Simulation summary

formula, space group, system, experimental value, functional, remark, CBM effective mass [m₀]
BaPbZr2O6, Pmm2, "+3% biaxial strain in the (001) plane, other dimensions held", -, PW91, doubtful, 0.71
zinc-blende ZnS, -, "(001) biaxial strain, ε = -1.2%", "unstrained ZnS (zincblende, F-43m): electron mass = 0.3 m_e (298 K)", DFT (r2SCAN), -, 0.19